Simulation summary

Calculations on the gas-phase reaction SeCl(OH) → SeCl + OH with r2SCAN-D4//PBE0-D3(BJ) (remark: not checked against measurements) yield a bond dissociation enthalpy at 298 K of 265.6 kJ/mol.